{"formula": "amorphous InGaZnO4 (cooled at 3 K/ps)", "case": "O atom (bonded to 1 In, 2 Ga and 1 Zn; to 1 In, 1 Ga and 1 Zn without the defect; 3.62 Å from the defect) at an O vacancy holding one H (charge -1; as H on metal; the missing O was bonded to 1 In, 1 Ga and 2 Zn; nearest metals Zn at 1.3 Å, Ga at 1.9 Å, Zn at 1.9 Å, In at 2.6 Å and Ga at 3.2 Å)", "xc": "DFT-r2SCAN", "remark": "such values missed their lab check; a learned potential made the glass; it may ionize in a larger cell; metals trap two of the electrons, and in HSE06 such forms are almost never as stable as charge +1", "¹⁷O C_Q [MHz]": -2.63, "EFG asymmetry parameter η": 0.47}
{"formula": "amorphous In-Ga-Zn oxide (In:Ga:Zn = 3:1:1)", "case": "O atom (bonded to 3 In and 1 Zn at 2.06 to 2.26 Å), defect-free, quenched sample 6", "xc": "HSE06 on r2SCAN geometries", "remark": "such values missed their lab check; a learned potential made the glass", "¹⁷O C_Q [MHz]": 2.30}
{"formula": "amorphous GaZnO_x (Ga/Zn = 1/2)", "case": "O atom (bonded to 1 Ga and 3 Zn at 1.89 to 2.09 Å) (the 3rd highest in coupling of 3 such), defect-free, quenched sample 5", "xc": "DFT-r2SCAN", "remark": "such values missed their lab check; a learned potential made the glass", "¹⁷O C_Q [MHz]": -1.04, "EFG asymmetry parameter η": 0.83}
{"formula": "amorphous Ga2O3", "case": "O atom (bonded to 3 Ga; 3.00 Å from the defect) at interstitial H (charge +1; as a hydroxyl; nearest metals Ga at 2.4 Å, Ga at 2.4 Å, Ga at 2.8 Å, Ga at 3.0 Å and Ga at 3.3 Å)", "xc": "HSE06 on r2SCAN geometries", "remark": "such values missed their lab check; a learned potential made the glass", "¹⁷O C_Q [MHz]": 6.44}